WH [P63/mmc] | r²SCAN-L | density of states within about 0.4 eV of the Fermi level: 0.376 states/eV per atom